Calculated properties

According to DFT-r2SCAN, Au at the Σ9 (221)[1-10] symmetric tilt grain boundary in fcc Cu (one solute atom per 0.77 nm²) (remark: not checked against measurements) has a segregation energy to the free surface, referenced to a substitutional solute in bulk Cu, most favourable site on either fracture surface (negative favours segregation) of -0.68 eV.